{"compound": "tetragonal zirconia", "system": "Ru_{i} defect", "method": "r2SCAN", "remark": "this charge state isn't settled", "r_min(Ru–O), charge state q = +6 [Å]": 1.89, "r_min(Ru–O), charge state q = +4 [Å]": 2.01, "r_min(Ru–O), charge state q = +2 [Å]": 2.03, "r_min(Ru–O), charge state q = 0 [Å]": 2.03}
{"compound": "HfO2", "space_group": "P42/nmc", "system": "Ru on Hf's site", "method": "HSE06", "remark": "this charge state isn't settled", "r_min(Ru–O), charge state q = +4 [Å]": 1.73, "ruthenium displacement from the lattice site in the +4 charge state [Å]": 0.43, "r_min(Ru–O), charge state q = +3 [Å]": 1.74, "ruthenium displacement from the lattice site in the +3 charge state [Å]": 0.24, "r_min(Ru–O), charge state q = +2 [Å]": 1.80, "ruthenium displacement from the lattice site in the +2 charge state [Å]": 0.26}